Task: estimate the HSE06 result for a C dangling bond (backed by three Si, a C adatom over a second-layer C) near the interface of SiO2 on the polar faces of 4H-SiC (0.5 Å into the amorphous SiO2 from interface 1, the Si face, (0001), of 4H-SiC against SiO2, total charge 0, reaction: C• + H2 → C-H + H) (remark: one path at one site in one model; the released atom ends up bonded, not free; this method missed its lab check).
Answer: forward barrier height 0.54 eV, backward barrier 2.71 eV and energy change of the reaction (products minus reactants) -2.18 eV

Q: What does r2SCAN give for Ge dangling bond with two Ge and one O back bonds near the Ge(001)/GeO₂ interface (0.9 Å into the Ge from interface 1, total charge -1, reaction: Ge-H + H in a bond of the channel → bare Ge + H2) (remark: one path at one site in one model; the bonds that change differ from those named; not checked against measurements)?
A: The forward barrier height is 0.75 eV, the backward barrier is 1.08 eV and the energy change of the reaction (products minus reactants) is -0.33 eV.

Task: estimate the HISS result for a Ga DB backed by three N atoms near the interface of Si₃N₄ with the polar faces of GaN (0.6 Å into the GaN from interface 1, the Ga face, (0001), of GaN against Si3N4, total charge 0, reaction: among the atoms of Ga-H + HF, a step that breaks Ga-H, Ga-F, Si-F and N-H and forms Ga-F and H-H) (remark: one path at one site in one model; a more direct path may be much lower; not checked against measurements).
Answer: forward barrier height 1.62 eV and backward barrier 1.03 eV

Q: What does LC-ωPBE give for a Si dangling bond (backed by three O) near the interface of SiO2 on Si(001) under 1.5% biaxial tension (3.6 Å into the amorphous SiO2 from interface 2, total charge 0, reaction: Si• + H2 → Si-H + H) (remark: one path at one site in one model; the same calculation in HSE06 missed its lab check)?
A: The forward barrier height is 0.52 eV, the backward barrier is 0.26 eV and the energy change of the reaction (products minus reactants) is 0.26 eV.